Calculations on V₄NiCuO₁₂ (C2) (at 300 K) with r²SCAN+U yield a 100 × F_cubic/F_harmonic at classical thermal displacements of 16, a 4ph percentage of the scattering rate of heat-carrying modes of 23 and an off-diagonal contribution to lattice thermal conductivity in percent of 25. With r²SCAN + spin-orbit coupling, we obtain for electrons in Sc₄GeTe₄ (C2/m) (remark: The undoped crystal's own electrons and holes change the coefficient by 10 μV/K or more up to 10²¹ per cm³ at 300 K, up to 10²¹ at 600 K and up to 10²¹ at 900 K, and the second set's often at heavier doping and lower temperature too. Those values hang on the overlap, and on giving electrons and holes the same relaxation time. r2SCAN can close a real gap. HSE06 gives these bands no gap) a S (300 K, doping 1e+18 cm⁻³) of -21 μV K⁻¹, a S (300 K, doping 1e+19 cm⁻³) of -21 μV K⁻¹, a S (300 K, doping 1e+20 cm⁻³) of -22 μV K⁻¹ and a S (300 K, doping 1e+21 cm⁻³) of -19 μV K⁻¹. Calculations on electrons in NdCsS₂ (R-3m) with HSE06 yield a S (600 K, doping 1e+18 cm⁻³) of -608 μV K⁻¹, a S (600 K, doping 1e+19 cm⁻³) of -410 μV K⁻¹, a S (600 K, doping 1e+20 cm⁻³) of -219 μV K⁻¹ and a S (600 K, doping 1e+21 cm⁻³) of -73 μV K⁻¹. Calculations on Ruddlesden–Popper Sn₂Ba₃O₇ with r2SCAN yield a shortest Sn–O distance of 2.06 Å and a shortest Ba–O distance of 2.65 Å.